DFT results

With PBEsol ΔSCF on r²SCAN geometries, we obtain for P on Si's site next to a vacancy of Zr in ZrSiO4 (I41/amd) (charge -3, atom: O with 1 P at 1.50 Å and 1 Zr at 2.10 Å, 1.5 Å from the defect) (remark: such values missed their lab check) an O 1s core-level shift relative to the perfect crystal of -0.53 eV.
Calculations on an O atom (neighbours Zn at 1.94 Å (which has 4 O), Zn at 1.95 Å (4 O), In at 2.15 Å (4 O), In at 2.46 Å (6 O); 2.62 Å from the defect) at an O vacancy holding one H (charge -1; as H on metal; the missing O was bonded to 1 In, 1 Ga and 1 Zn; nearest metals Zn at 1.9 Å, Ga at 1.9 Å, In at 2.2 Å, Ga at 3.2 Å and In at 3.7 Å) in a-InGaZnO (In:Ga:Zn = 3:2:1) with LAK ΔSCF on r²SCAN geometries (remark: not checked against measurements; a learned potential made the glass; metals trap two of the electrons, and in HSE06 such forms are almost never as stable as charge +1; without the cell's charged background, about 0.2 eV higher per unit of positive charge) yield an O 1s binding energy relative to the average for oxygen in the defect-free film of -0.90 eV.
With PBEsol ΔSCF on r²SCAN geometries, we obtain for Zr on La's site next to interstitial O in hexagonal La2O3 (P-3m1) (charge +1, on the O site with 6 La at 2.73 Å, atom: O with 1 O at 1.47 Å, 1 Zr at 2.27 Å and 3 La at 2.50 to 3.11 Å, part of the defect) (remark: such values missed their lab check) an O 1s core-level binding energy shift relative to the average over O sites in the perfect crystal of 2.84 eV.
Calculations on an O atom (neighbours Ga at 1.85 Å (which has 4 O), Ga at 1.86 Å (4 O), Ga at 1.98 Å (4 O)) in amorphous Ga-Zn oxide (Ga:Zn = 2:1) (defect-free, quenched sample 7) with LAK ΔSCF on r²SCAN geometries (remark: not checked against measurements; a learned potential made the glass) yield an O 1s binding energy relative to the average for oxygen in the defect-free film of 0.62 eV.
Calculations on an O atom (neighbours Ga at 1.78 Å (which has 4 O), In at 2.05 Å (5 O), In at 2.18 Å (6 O)) in a-InGaZnO (In:Ga:Zn = 2:3:1) (non-defective cell, melt-quench realization 5) with HSE06 ΔSCF on r²SCAN geometries (remark: not checked against measurements; a learned potential made the glass) yield an O 1s binding energy relative to the average for oxygen in the defect-free film of -0.13 eV.
Calculations on an O atom (of a hydroxyl; neighbours Zn at 1.98 Å (which has 4 O), In at 2.17 Å (6 O), Zn at 2.19 Å (5 O); H at 1.013 Å; 1.01 Å from the defect) at interstitial H (charge +1; as a hydroxyl; nearest metals Zn at 2.4 Å, Zn at 2.5 Å, In at 2.5 Å, Ga at 2.7 Å and In at 2.7 Å) in a-InGaZnO (In:Ga:Zn = 2:1:3) with LAK ΔSCF on r²SCAN geometries (remark: a learned potential made the glass; includes a lasting rearrangement of the glass; without the cell's charged background, about 0.2 eV higher per unit of positive charge) yield an O 1s binding energy relative to the average for oxygen in the defect-free film of 0.86 eV.
Calculations on Hf on Ge's site next to a vacancy of O in alpha-quartz GeO2 (P3121) (charge +2, atom: O with 3 Ge at 1.87 to 1.93 Å, 1.9 Å from the defect) with HSE06 ΔSCF on r²SCAN geometries (remark: such values missed their lab check) yield an O 1s core-level shift relative to the perfect crystal of 2.44 eV.
Calculations on an O atom (neighbours In at 2.07 Å (which has 6 O), In at 2.16 Å (6 O), In at 2.23 Å (6 O), In at 2.41 Å (6 O)) in amorphous In-Ga-Zn oxide (In:Ga:Zn = 4:1:1) (defect-free, quenched sample 7) with LAK ΔSCF on r²SCAN geometries (remark: not checked against measurements; a learned potential made the glass) yield an O 1s binding energy relative to the average for oxygen in the defect-free film of -0.86 eV.
Calculations on boron at the silicon position adjacent to a hydrogen interstitial defect in HfSiO4 (hafnium silicate) (No. 141) (charge 0, atom: O with 1 H at 0.97 Å, 2 Hf at 2.10 to 2.21 Å and 1 B at 2.26 Å, 1.0 Å from the defect) with PBEsol ΔSCF on r²SCAN geometries (remark: such values missed their lab check) yield an O 1s core-level shift relative to the perfect crystal of 0.31 eV.
With HSE06 ΔSCF, we obtain for an O atom (bonded to 2 Si at 1.61 to 1.65 Å with an angle of 138°; 4.7 Å from the defect's centre; 1.0 Å into the amorphous SiO2 from the Si0.75Ge0.25/SiO2 interface at the channel's upper face) at an O vacancy with added 2 F (charge 0; 0.2 Å into the Si0.75Ge0.25 from the Si0.75Ge0.25/SiO2 interface at the channel's upper face) in a stack of HfO2/SiO2 on (001) Si0.75Ge0.25 coherently strained to silicon (remark: atoms' shifts narrowly missed their lab check; one small model of the interface; the alloy is an ordered stand-in) a ΔBE of O 1s (reference: mean line inside the a-SiO2 on top of the channel, defect absent) of -0.86 eV.
Calculations on an O atom (bonded to 3 Hf at 1.99 to 2.17 Å; 0.2 Å from the defect's centre; 6.2 Å into the amorphous HfO2 from the interface) at an O vacancy (charge +2; 6.4 Å into the amorphous HfO2 from the interface) in a stack of monolayer WSe2 capped with amorphous HfO2 with HSE06 ΔSCF on HSE06+D3(BJ) geometries (remark: atoms' shifts narrowly missed their lab check; one small model of the interface; includes a wider rearrangement of the stack; an unsure alignment; atoms move off their sites; the defect has rebonded away from its first site) yield a ΔBE (O 1s, same atom, with defect minus without) of 0.39 eV.
Calculations on an O atom (of a hydroxyl; neighbours Ga at 2.05 Å (which has 5 O), In at 2.20 Å (6 O), In at 2.47 Å (5 O); H at 1.000 Å; 1.0 Å from the defect) at interstitial H (charge +1; as a hydroxyl; nearest metals Ga at 2.4 Å, In at 2.6 Å, In at 2.7 Å, In at 2.9 Å and In at 3.1 Å) in non-crystalline In-Ga oxide of metal composition In:Ga = 3:1 with LAK ΔSCF on r²SCAN geometries (remark: a learned potential made the glass; without the cell's charged background, about 0.2 eV higher per unit of positive charge) yield an O 1s binding energy relative to the average for oxygen in the defect-free film of 1.33 eV.
With PBEsol ΔSCF on r²SCAN+rVV10 geometries, we obtain for an O atom (bonded to H and C, and to Ti of the surface) of intact adsorbed EtOH on clean anatase TiO2(101) (adsorption density 0.86 nm⁻²) (remark: not checked against measurements) an O 1s core-level shift relative to O bonded to H and C in gaseous EtOH of -0.02 eV.
With r²SCAN ΔSCF on HSE06 geometries, we obtain for an O atom (bonded to 3 Hf at 2.08 to 2.17 Å; 0.8 Å into the amorphous HfO2 from the interface) in a stack of amorphous HfO2 on an amorphous In3GaZn2O8 substrate (remark: atoms' shifts narrowly missed their lab check; one small model of the interface) an O 1s core-level shift with respect to the mean binding energy in the a-HfO2 interior of 0.11 eV.
With HSE06 ΔSCF on r²SCAN geometries, we obtain for a random atom in amorphous Ga-Zn oxide (Ga:Zn = 5:1) (defect-free) (remark: not checked against measurements; a learned potential made the glass) a site-averaged oxygen 1s core-electron binding energy shift (ΔCEBE) for the 6 sites bonded to 3 gallium and 1 zinc atoms, relative to the oxygen mean in the defect-free film of 0.16 eV, a mean Zn 2p core-level binding-energy shift over 16 sites (relative to the Zn mean in the defect-free film) of -0.06 eV, a minimum ΔE_B(Zn 2p) over 16 sites, referenced to the mean for Zn in the defect-free film of -0.56 eV, an E_b(Zn 2p, highest of 16 sites) − E_b(Zn 2p, defect-free film mean) of 0.35 eV, an intersite spread in the chemical shift of the Zn 2p photoelectron binding energy (1σ, 16 sites) of 0.24 eV and an average Zn 2p binding energy shift of the 11 Zn atoms coordinated by 4 O, with respect to the Zn average in the defect-free film of -0.06 eV.
Calculations on an added O atom (bonded to 4 Ta at 2.02 to 2.12 Å; 3.4 Å into the electrode from the electrode's outer plane) at interstitial O (3.4 Å into the electrode from the electrode's outer plane) in a stack of m-HfO2(001) between two TaN(001) contacts with r²SCAN ΔSCF (remark: atoms' shifts narrowly missed their lab check; one small model of the interface; the stack has a lower, rebuilt form; includes a wider rearrangement of the stack; the shift's zero is unsure by a few tenths of an eV; includes this model's interface dipole) yield an O 1s CLS vs. the average BE 3–5.5 Å from the metal in defect-free m-HfO2(001) of -0.36 eV.